Compound & Space group & Case & Functional & Remark & Result \\
\hline
MgNiO2 & P4/mmm & temperature: 300, grain: 20 & Boltzmann equation in PET-OMat, on a structure that the potential relaxed and DFT didn't & without scattering by spins & MLIP-BTE κl ∥ b at room temperature 33.97 W m-1 K-1; lattice thermal conductivity along the c axis at room temperature (BTE, MLIP) 30.26 W m-1 K-1; orientationally averaged lattice thermal conductivity κ_lat with grain-boundary scattering (d = 20 nm, T = 300 K, ML potential, BTE) 9.18 W m-1 K-1 \\
Fe4Sb2O9 & Pbam & temperature: 300 & Boltzmann equation in PET-OMat, on a structure that the potential relaxed and DFT didn't & without scattering by spins & MLIP-BTE κl ∥ b at room temperature 5.20 W m-1 K-1; lattice thermal conductivity along the c axis at room temperature (BTE, MLIP) 5.28 W m-1 K-1 \\
NiCo2As2O8 & Cmce & temperature: 300 & Boltzmann equation in PET-OMat, on a structure that the potential relaxed and DFT didn't & without scattering by spins & MLIP-BTE κl ∥ b at room temperature 6.63 W m-1 K-1; lattice thermal conductivity along the c axis at room temperature (BTE, MLIP) 7.56 W m-1 K-1 \\
Al4HfC4 & P-3m1 & temperature: 300 & Boltzmann equation in PET-MAD, on a structure that the potential relaxed and DFT didn't & without scattering by electrons & MLIP-BTE κl ∥ b at room temperature 32.45 W m-1 K-1; lattice thermal conductivity along the c axis at room temperature (BTE, MLIP) 7.50 W m-1 K-1 \\
CrFeO3 & R3c & temperature: 300 & Boltzmann equation in PET-OMat, on a structure that the potential relaxed and DFT didn't & without scattering by spins & MLIP-BTE κl ∥ b at room temperature 19.28 W m-1 K-1; lattice thermal conductivity along the c axis at room temperature (BTE, MLIP) 20.95 W m-1 K-1 \\
ZnGe7As2 & I-4m2 & temperature: 300 & Boltzmann equation in PET-MAD, on a structure that the potential relaxed and DFT didn't & without scattering by electrons & MLIP-BTE κl ∥ b at room temperature 30.36 W m-1 K-1; lattice thermal conductivity along the c axis at room temperature (BTE, MLIP) 20.38 W m-1 K-1 \\
InNbRu2 & Fm-3m & temperature: 300 & Boltzmann equation in PET-MAD, on a structure that the potential relaxed and DFT didn't & without scattering by electrons & MLIP-BTE κl ∥ b at room temperature 18.58 W m-1 K-1; lattice thermal conductivity along the c axis at room temperature (BTE, MLIP) 18.58 W m-1 K-1 \\